Simulation summary

Within r²SCAN+rVV10, SiCl<sub>4</sub> at the θ-TaN(0001) surface, fully NH-terminated on the next N sites (molecular adsorbate, areal density 1.12 nm⁻²) (remark: an idealized termination) is found to have a net Bader charge on the adsorbate of -0.01 e and a work function change on adsorption of 0.01 eV.
Within rev-vdW-DF2, CH3C(CH)OH adsorbed on Al/Co-terminated CoAl(110) is found to have a net Bader charge on the adsorbate of -0.97 e, a work function change on adsorption (one adsorbate per 0.91 nm²) of -0.67 eV and a highest harmonic wavenumber of the adsorbate of 3436 cm-1.
PH adsorbed on Pt(111) was studied in rev-vdW-DF2, where its net Bader charge on the adsorbate equals 0.50 e, its work function change on adsorption (one adsorbate per 1.29 nm²) equals -0.37 eV and its highest harmonic wavenumber of the adsorbate equals 2283 cm-1.
Within rev-vdW-DF2, surface-bound Ru(CH<sub>3</sub>C(CH<sub>2</sub>)C(CH<sub>2</sub>)CH<sub>2</sub>) on RuAl (100), Al-terminated is found to have a net Bader charge on the adsorbate of -2.69 e, a work function change on adsorption (one adsorbate per 1.07 nm²) of 0.33 eV and a highest harmonic wavenumber of the adsorbate of 3069 cm-1.
Within r²SCAN+rVV10, SiH2(NMe2)2 adsorbed on hydroxylated monoclinic HfO2(-111), with 2.3 terminal OH and 2.3 bridging OH per nm² (coverage 0.76 per nm², intact) (remark: a bond of the surface opens) is found to have a net Bader charge on the adsorbate of 0.22 e and a vacuum level shift on adsorption of -0.31 eV.
Within r²SCAN+rVV10, HF adsorbed on amorphous SiO2 with 4.1 Si-CH3 per nm² (coverage 0.69 per nm², intact) (remark: one small patch, and a learned potential made the glass) is found to have a net Bader charge on the adsorbate of -0.04 e and a vacuum level shift on adsorption of 0.10 eV.
SiH<sub>2</sub>CH<sub>3</sub> adsorbed on the (110) facet of Mo<sub>3</sub>Si with Si as the terminating layer was studied in rev-vdW-DF2, where its net Bader charge on the adsorbate equals -0.24 e, its work function change on adsorption (one adsorbate per 1.35 nm²) equals -0.45 eV and its highest harmonic wavenumber of the adsorbate equals 3043 cm-1.
Within rev-vdW-DF2, cyclo-CCHCHCHCH adsorbed on the Al/Ir-terminated IrAl(110) surface is found to have a net Bader charge on the adsorbate of -0.69 e, a work function change on adsorption (one adsorbate per 1.02 nm²) of -0.35 eV and a highest harmonic wavenumber of the adsorbate of 3131 cm-1.
Within r²SCAN+rVV10, OH on pristine cubic (bixbyite) Y<sub>2</sub>O<sub>3</sub>(111) (molecular adsorbate, areal density 0.52 nm⁻²) is found to have a net Bader charge on the adsorbate of -0.81 e, a vacuum level shift on adsorption of -0.13 eV and a magnitude of the adsorbate's Hirshfeld spin moment of 0.00 μB.
Within r²SCAN+rVV10, adsorbed SiH<sub>3</sub> on hydroxylated anatase-TiO<sub>2</sub>(001), 4.7 terminal OH/nm² (molecular adsorbate, areal density 0.78 nm⁻²) (remark: a self-trapped state could be lower; the gap nearly closes, so it's sensitive to the cell and method; the real surface's reconstruction is left out; a bond of the surface opens) is found to have a net Bader charge on the adsorbate of 0.85 e, a vacuum level shift on adsorption of -0.64 eV and a magnitude of the adsorbate's Hirshfeld spin moment of 0.00 μB.
Within r²SCAN+rVV10, (3-aminopropyl)triethoxysilane adsorbed on Ru(0001), with a full layer of H in fcc hollows (molecular adsorbate, areal density 0.63 nm⁻²) (remark: at best metastable, as a reacted form is lower in r2SCAN+rVV10) is found to have a net Bader charge on the adsorbate of 0.16 e and a work function change on adsorption of -0.92 eV.
Within r²SCAN+rVV10, MoCl<sub>5</sub> on hydroxyl-covered wurtzite ZnO (10-10) with μ1-OH, bridging OH and H<sub>2</sub>O densities of 3.0, 3.0 and 3.0 nm⁻², respectively (molecular adsorbate, areal density 0.75 nm⁻²) (remark: at best metastable, as a reacted form is lower in r2SCAN+rVV10; a bond of the surface opens) is found to have a net Bader charge on the adsorbate of -0.63 e, a vacuum level shift on adsorption of 1.36 eV and a magnitude of the adsorbate's Hirshfeld spin moment of 1.05 μB.
CH2CH adsorbed on Al-terminated θ-CuAl2(001) was studied in rev-vdW-DF2, where its net Bader charge on the adsorbate equals -2.01 e, its work function change on adsorption (one adsorbate per 1.46 nm²) equals 0.07 eV and its highest harmonic wavenumber of the adsorbate equals 2925 cm-1.
Within rev-vdW-DF2, the CH<sub>3</sub>CC adsorbate on Mo(321) is found to have a net Bader charge on the adsorbate of -1.39 e, a work function change on adsorption (one adsorbate per 1.11 nm²) of -0.17 eV and a highest harmonic wavenumber of the adsorbate of 2969 cm-1.
N<sub>2</sub>H<sub>4</sub> on 1 ML OH-capped 4H-SiC(0001) (one OH atop each top Si) (molecular adsorbate, areal density 1.02 nm⁻²) was studied in r²SCAN+rVV10 (remark: an idealized termination), where its net Bader charge on the adsorbate equals 0.09 e and its vacuum level shift on adsorption equals -0.31 eV.
Within rev-vdW-DF2, CHCHCHCHCH adsorbed on Co/Si-terminated CoSi(100) is found to have a net Bader charge on the adsorbate of -1.61 e, a work function change on adsorption (one adsorbate per 1.17 nm²) of -0.37 eV and a highest harmonic wavenumber of the adsorbate of 3041 cm-1.